crystal & space group & case & theory & remark & result \\
\hline
an N dangling bond (backed by two Si) with Se in place of the N near the interface of Si3N4 on the polar faces of Al0.25Ga0.75N & - & 1.8 Å into the amorphous Si3N4 from interface 2, the N face, (000-1), of Al0.25Ga0.75N against Si3N4 & HSE06 & one site in one model & net spin polarization N↑ − N↓ in charge state +1 1 Bohr magnetons; nearest-neighbour distance of the Se atom (Se–Si), q = +1 2.271 Å; intrinsic atomic orbital charge, Se atom, q = +1 -0.22 e; largest local magnetic moment by Hirshfeld analysis, on N, charge state +1 0.64 Bohr magnetons \\
additional molybdenum atom in the amorphous GeSe matrix & - & ground-state site in each structural model, averaged over models & DD-PBE0 on r²SCAN geometries & not checked against measurements; a learned potential made the glass; an electronic state is unsure & ε(+3/+2) − E$_v$ 0.18 eV; ε(+2/+1) − E$_v$ 0.47 eV; ε(+1/0) − E$_v$ 0.61 eV \\
reaction SiH3CH3* → CH3* + SiH3* on Si-terminated CoSi2(111) precovered with 0.7 iPr-dad per nm² & - & 1.49 nm² cell, iPr-dad: 1,4-diisopropyl-1,4-diazabutadiene & RPBE//rev-vdW-DF2 & not checked against measurements & energy change of the surface reaction, each species adsorbed on its own -0.48 eV \\
Zn$_2$SnO$_4$ (P$_{4122}$) containing 7.7×10²⁰ cm⁻³ substitutional Sb on Zn sites (3.12% site fraction) & - & charge-neutral periodic doping, site bonded to 4 oxygen atoms, cell fixed to the undoped r2SCAN lattice, dopant site symmetry 2, no spin-orbit interaction & r2SCAN & not checked against measurements & mean energy of the Sb p level in the conduction band above the valence band edge 4.78 eV; bottom of the Sb p level in the conduction band (above the valence band edge) 4.54 eV; Sb p level top in the CB, measured from the VBM 5.04 eV; filling of the conduction-band Sb p level 0.0 %; share on Sb of the Sb p level in the conduction band 32 % \\
F-43m GaP with [Si_Ga] = 1.5×10²¹ cm⁻³ (6.25% of Ga sites) & - & neutral dopants in a periodic supercell, undoped r2SCAN lattice parameters, without SOC & TASK on r²SCAN geometries & not checked against measurements & number of conduction-band electrons per donor 1 \\
reaction Ru(dmbd)* → Ru(CH3C(CH)C(CH2)CH3)* + H* on Ru/Si-terminated CsCl-type RuSi(110) precovered with 14.4 Si per nm² & - & 0.97 nm² cell, dmbd: 2,3-dimethylbutadiene & r²SCAN+rVV10//rev-vdW-DF2 & the same calculation in rev-vdW-DF2 missed its lab check on clean surfaces' barriers; the barrier may be too high, as the path starts above the reactants' lowest state; the surface itself rearranges; the layer rearranges into a higher form than its reference, and a lower one may exist; the barrier may be too low, as DFT didn't follow the whole path; it binds differently on the clean surface & transition-state destabilisation relative to the clean surface, both energies referenced to the gas (positive = less stable) -0.39 eV \\
MoSi2 & I4/mmm & added Sb atom, having taken the site of one Si, which it pushed off & r2SCAN & - & Sb site moment, m(Sb) 0 Bohr magnetons; relaxation volume 28.6 Å^3; minimum Sb-Mo distance 2.69 Å; minimum Sb-Si distance 2.74 Å \\
amorphous In-Ga-Zn-O (In:Ga:Zn = 1:3:6) & - & O atom (bonded to 1 In, 1 Ga and 2 Zn; 3.37 Å from the defect) at an O vacancy (charge +2; the missing O was bonded to 2 Ga and 1 Zn; nearest metals Ga at 2.0 Å, Zn at 2.5 Å, Zn at 3.1 Å, Ga at 3.2 Å and Zn at 3.4 Å) & r2SCAN & not checked against measurements; a learned potential made the glass; includes a lasting rearrangement of the glass; without the cell's charged background, about 0.2 eV higher per unit of positive charge; with the core hole its sign may differ & initial-state ΔBE(O 1s) vs. the O mean in the defect-free film 0.58 eV; initial-state oxygen 1s core-electron binding energy minus that of the same atom without the defect 0.17 eV \\
bare TiN(100) & - & C atom (bonded to O and Ru, and to Ti of the surface; one of 2 alike) of intact adsorbed RuCpEt(CO)2, coverage 0.86 per nm² & r²SCAN ΔSCF on r²SCAN+rVV10 geometries & its lab check passed, but had no case like this & BE(C 1s) relative to the Fermi edge with single-line experimental calibration 285.41 eV \\
reactant complex of the gas-phase ligand exchange Rh(EtCp)(cod) + AlH3 → RhH(cod) + AlH2(EtCp) & - & singlet; cod: 1,5-cyclooctadiene & ωB97X-D3(BJ) & - & molar entropy at 298 K and 1 bar referenced to the isolated reactants -165.2 J/(mol K); Rh–Al distance for the extra bond between the two reactants 2.77 Å; Mayer bond order for the additional inter-reactant Rh-Al bond 0.32; Hirshfeld fragment charge (first reactant) 0.36 e \\
H_i near the SiO$_2$/Si$_{0.5}$Ge$_{0.5}$(001) interface, Si$_{0.5}$Ge$_{0.5}$ strained to Si & - & distance to interface 2 = 0.9 Å, in a-SiO$_2$, CN(O) = 1 at q = +1, CN(Si) = 1 at q = -1 & r2SCAN & one site in one model; shallow levels aren't counted; its rebonding leaves an atom further out short of a bond & stable charge state at the VBM of Si$_{0.5}$Ge$_{0.5}$ 0.00 e; lowest-energy charge state with the Fermi level at the Si$_{0.5}$Ge$_{0.5}$ CBM -1 e \\
a-SiO$_2$ surface at a coverage of 4.1 OH/nm² & - & loss peak (mostly the O-H stretch of hydrogen-bonded OH bonded to Hf and Si) in the infrared difference spectrum (after less before, reacting groups only, field normal to the surface, 20 cm-1 line width) of the step O-H* + O-Hf(OH)3* → (O)2Hf(OH)2* + H2O (earlier: HfCl4 binds at O-H and loses Cl as HCl, then H2O replaces the grafted group's Cl with OH, releasing HCl (three times)), cell area 1.5 nm² & r²SCAN+rVV10 & not checked against measurements; one small patch, and a learned potential made the glass; the product may have lower forms & loss of infrared intensity per cell, expressed as that of a single line of equal height 93 km/mol \\
monoclinic HfO2 & P21/c & Pd on Hf's site, charge +1, spin 1/2, about C1 symmetry, nucleus: O with 1 Pd at 2.01 Å and 2 Hf at 2.32 to 2.33 Å, with the most spin & HSE06 & - & ¹⁷O Fermi contact term -57.6 MHz; anisotropic ¹⁷O hyperfine coupling constant b (A∥ = a + 2b) -126 MHz; quadrupolar coupling constant χ of oxygen-17 -12.4 MHz; asymmetry of the EFG tensor 0.80; Voronoi spin population of the atom 0.863 electrons; spin-up minus spin-down s occupation in the atom's PAW sphere 0.013 electrons \\
vacant O site near the boundary between HfO$_2$ and GaAs(110) & - & interface 1 (HfO$_2$ on the upper (110) face of GaAs), 0.0 Å into GaAs, bonded to 1 Ga + 1 Hf & HSE06 & one site in one model & net spin polarization N↑ − N↓ in charge state -1 1 Bohr magnetons; shortest distance between neighboring atoms across the vacancy, Ga-Hf, charge state -1 2.95 Å; largest local magnetic moment by Hirshfeld analysis, on Ga, charge state -1 0.29 Bohr magnetons \\
amorphous In-Zn oxide (In:Zn = 1:5) & - & Zn atom (bonded to 4 O; 1.90 Å from the defect) at an O vacancy holding one H (charge +1; as H on metal; the missing O was bonded to 4 Zn; nearest metals Zn at 1.9 Å, Zn at 2.0 Å, Zn at 2.1 Å, Zn at 3.1 Å and Zn at 3.1 Å) & LAK on r²SCAN geometries & such values missed their lab check; a learned potential made the glass & C_Q(⁶⁷Zn) 17.8 MHz \\
amorphous In-Ga-Zn oxide (In:Ga:Zn = 2:1:3) & - & In atom (neighbours O at 2.07, 2.07, 2.12, 2.13 and 2.19 Å; nearest metal Zn at 2.92 Å; 2.51 Å from the defect) at interstitial H (charge +1; as a hydroxyl; nearest metals Ga at 2.5 Å, In at 2.5 Å, Ga at 2.8 Å, Zn at 2.9 Å and In at 2.9 Å) & r2SCAN & such values missed their lab check, which had only other elements; a learned potential made the glass & ¹¹⁵In nuclear quadrupole coupling constant (C_Q) 269 MHz; asymmetry η$_Q$ of the quadrupole coupling tensor 0.19 \\
intralayer interstitial Nb in free-standing monolayer WSe$_2$ (2H phase) & - & - & dielectric-dependent range-separated hybrid r²SCAN & - & most positive stable charge state 1 e; minimum stable charge state -1 e \\
hexagonal La$_2$O$_3$ & P$\bar{3}$m1, trigonal & O$_{\mathrm{i}}$, charge 0, at a 6-fold site of O, Ci but nearly C2h symmetry, local vibrational mode: the only one, mainly a stretch of O-O & RPBE at r²SCAN's lattice & its lab check passed, but had no case like this & mode frequency (harmonic) 894 cm^-1 \\
Si(001)-(2×1)-Br surface & - & neutral In atom on Si's site, 2.36 nm² surface cell & r²SCAN+rVV10 & this method missed its lab check & segregation energy from the ninth to the sixth atomic layer, negative if favourable -0.04 eV; E$_{seg}$ from the 9th to the 1st (top) atomic layer with that site's Br going to the gas as ½ Br$_2$, negative if favorable 0.68 eV \\
the reaction SiH2I2* → SiH2I* + I* on Si-terminated tetragonal WSi2(112) precovered with 6.4 Br per nm² & - & 1.24 nm² cell & RPBE//rev-vdW-DF2 & the surface itself rearranges; the layer has a lower arrangement that the search missed; the layer rearranges into a higher form than its reference, and a lower one may exist; the reactant is unbound in this method, so this means little & activation barrier relative to the adsorbed reactant 2.93 eV \\
amorphous GaF$_3$ (a-GaF$_3$) & - & ligand transfer F* + SiCl4 → Cl* + SiFCl3, which hands Cl to a top Ga atom (originally bonded to 5 F), 1.39 nm² surface cell & rev-vdW-DF2//r²SCAN+rVV10 & not checked against measurements; one site of one small amorphous model & adsorption energy of the reactant in the initial state, negative when bound -0.43 eV; energy change of reaction, separated reactants to products after desorption -0.86 eV; energy of the adsorbed products relative to the separated reactants, before desorption -1.21 eV; product desorption energy 0.35 eV \\
the aqueous cleavage of the B-O bond of B(OH)F-OSi(OH)3 (a cluster model of borosilicate glass) by water (helped by H3PO4) & - & 3 further explicit waters, etchant at 1 mol/L, associative path & r²SCAN-D4/SMD//B3LYP-D4 & this method missed its lab check; the change with temperature is unreliable; rough, as its top isn't a saddle & log10 of the pseudo-first-order Eyring rate constant per bond in s⁻¹ at 80 °C and 1 mol/L etchant 5.8; log10 of the pseudo-first-order Eyring rate constant per bond in s⁻¹ at 160 °C and 1 mol/L etchant 5.4 \\
hydrogen interstitial (H_i) in the vicinity of the monolayer MoS$_2$/a-SiO$_2$ interface & - & 0.4 Å into monolayer MoS$_2$ from interface 1, bonded to 1 O in charge state +1 and to 1 S in charge state -1 & HSE06+D3(BJ) & one site in one model; includes a wider rearrangement of the stack; its depth differs with its charge; this method missed its lab check & effective U for charge state 0 0.13 eV \\
Ni adatom formation via Ni(CH$_3$N(CH$_3$)CH$_2$C(CH$_3$)O)* → Ni* + CH$_3$N(CH$_3$)CH$_2$C(CH$_3$)O* on the Al-terminated (10$\bar{1}$1) face of Ni$_2$Al$_3$ & - & - & harmonic transition-state theory on RPBE//rev-vdW-DF2 & the saddle has no imaginary mode on a rigid slab; an earlier saddle may be higher & log10 k$_f$(200 °C) in s⁻¹ 1.7; log10 k$_f$(300 °C) in s⁻¹ 3.5; log10 k$_f$(400 °C) in s⁻¹ 4.8 \\